DFT results

MoO(C2H5)Cl3 adsorbed on Mo(110); rev-vdW-DF2 (remark: some starts fell apart, so it may be short-lived); net QTAIM charge on the adsorbate: -1.93 e; work function change upon adsorption at one adsorbate per 1.12 nm²: -0.34 eV; highest unscaled harmonic adsorbate frequency ω<sub>max</sub>: 3008 cm^-1
atomic H adsorbed on Si(111), with one H on each top Si atom, coverage of 0.87 × 10¹⁴ cm⁻²; r2SCAN+rVV10 (remark: at best metastable, as a reacted form is lower in r2SCAN+rVV10; a bond of the surface opens; some Bader basins are ill defined); net atoms-in-molecules (Bader) charge on the adsorbate: -0.66 e
Ti(NH<sub>2</sub>)(HI)I<sub>2</sub>/TiN(100) with mixed N/Ti termination; rev-vdW-DF2 (remark: a bond is so stretched that an adsorbate may be little more than its pieces; some starts fell apart, so it may be short-lived); net QTAIM charge on the adsorbate: -0.29 e; work function change upon adsorption at one adsorbate per 1.07 nm²: 0.39 eV; highest unscaled harmonic adsorbate frequency ω<sub>max</sub>: 3428 cm^-1
adsorbed SOCl<sub>2</sub> on amorphous HfO<sub>2</sub> at an OH coverage of 6.7 groups per nm², molecular adsorption, coverage 0.84 nm⁻²; r2SCAN+rVV10 (remark: one small patch, and a learned potential made the glass; at best metastable, as a reacted form is lower in r2SCAN+rVV10); net atoms-in-molecules (Bader) charge on the adsorbate: -0.09 e; E<sub>vac</sub>(after adsorption) − E<sub>vac</sub>(before adsorption): 0.22 eV
AlMe2Cl adsorbed on α-cristobalite SiO2(101) with 4.9 single silanols per nm², molecular adsorption, coverage 0.61 nm⁻²; r2SCAN+rVV10; net atoms-in-molecules (Bader) charge on the adsorbate: 0.07 e; E<sub>vac</sub>(after adsorption) − E<sub>vac</sub>(before adsorption): 0.25 eV
Ru(acac) adsorbed on Ru(10-11), acac: acetylacetonate; rev-vdW-DF2 (remark: close to its periodic image, so may depend on the cell's size); net QTAIM charge on the adsorbate: -0.69 e; work function change upon adsorption at one adsorbate per 0.93 nm²: -0.80 eV; highest unscaled harmonic adsorbate frequency ω<sub>max</sub>: 3060 cm^-1
ClF<sub>3</sub> adsorbed on amorphous Si<sub>3</sub>N<sub>4</sub> (NH<sub>2</sub>: 4.3 nm⁻², NH: 4.3 nm⁻²), molecular adsorption, coverage 0.86 nm⁻²; r2SCAN+rVV10 (remark: one small patch, and a learned potential made the glass; the surface is metastable, as it has a lower form; at best metastable, as a reacted form is lower in r2SCAN+rVV10); net atoms-in-molecules (Bader) charge on the adsorbate: -0.50 e; E<sub>vac</sub>(after adsorption) − E<sub>vac</sub>(before adsorption): 0.96 eV
cyclo[C(CH<sub>3</sub>)CH<sub>2</sub>CH<sub>2</sub>CHCH]* on Rh(211); rev-vdW-DF2; net QTAIM charge on the adsorbate: -0.04 e; work function change upon adsorption at one adsorbate per 1.07 nm²: -0.86 eV; highest unscaled harmonic adsorbate frequency ω<sub>max</sub>: 3075 cm^-1
Al(CH3)2 adsorbed on Cu(111); rev-vdW-DF2; net QTAIM charge on the adsorbate: 0.52 e; work function change upon adsorption at one adsorbate per 0.9 nm²: -0.22 eV; highest unscaled harmonic adsorbate frequency ω<sub>max</sub>: 3003 cm^-1
adsorbed H<sub>2</sub>O on amorphous Al<sub>2</sub>O<sub>3</sub> at an OH coverage of 7.2 groups per nm², molecular adsorption, coverage 0.90 nm⁻²; r2SCAN+rVV10 (remark: one small patch, and a learned potential made the glass; the surface is metastable, as it has a lower form); net atoms-in-molecules (Bader) charge on the adsorbate: -0.05 e; E<sub>vac</sub>(after adsorption) − E<sub>vac</sub>(before adsorption): -0.51 eV
(3-dimethylaminopropyl)dimethylindium adsorbed on hydroxylated wurtzite ZnO(0001), with 5.6 bridging OH per nm², molecular adsorption, coverage 0.92 nm⁻²; r2SCAN+rVV10 (remark: partly dissociated, with a bond stretched by over 18%; the slab has an unscreened polarization field; a bond of the surface opens); net atoms-in-molecules (Bader) charge on the adsorbate: -0.01 e; E<sub>vac</sub>(after adsorption) − E<sub>vac</sub>(before adsorption): 1.01 eV
Zr(NEtMe)4 adsorbed on bare Ge(100), with buckled dimers (p(2×2)), coverage 0.39 per nm², intact; r2SCAN+rVV10; net atoms-in-molecules (Bader) charge on the adsorbate: 0.13 e; E<sub>vac</sub>(after adsorption) − E<sub>vac</sub>(before adsorption): -0.92 eV